{"compound": "OH-terminated α-cristobalite SiO2(101) bearing 4.9 single Si–OH groups per square nanometer", "system": "C atom (in C9H17HfN2; bonded to 3 H and N; one of 4 alike) of the adsorbed product of the step O-H* + HfCp(NMe2)3 → O-Hf(C5H5)(NMe2)2* + HNMe2, adsorbate coverage of 0.61 per nm²", "method": "r2SCAN on r2SCAN+rVV10 geometries", "remark": "the product may have lower forms", "C Bader charge (ground state) [e]": 0.46, "Bader charge on C in the core-hole state, including the charge of the hole [e]": -0.71, "change in adsorbate Bader electron population from the ground state to the core-hole state (overestimates electron transfer)": 0.08, "initial-state C 1s CLS range over like atoms (max − min) [eV]": 0.14}
{"compound": "pristine Ru(0001)", "system": "C atom (in C13H17HfO; bonded to H, 2 C and Hf, and to Ru of the surface; one of 2 alike) of reacted Hf(MeCp)2Me(OMe) (split into C13H17HfO (on Ru) and CH3 (on Ru)), adsorbate coverage of 0.63 per nm²", "method": "r2SCAN on r2SCAN+rVV10 geometries", "remark": "other products may be lower", "C Bader charge (ground state) [e]": -0.32, "Bader charge on C in the core-hole state, including the charge of the hole [e]": -1.30, "change in adsorbate Bader electron population from the ground state to the core-hole state (overestimates electron transfer)": 0.70, "initial-state C 1s CLS range over like atoms (max − min) [eV]": 0.11}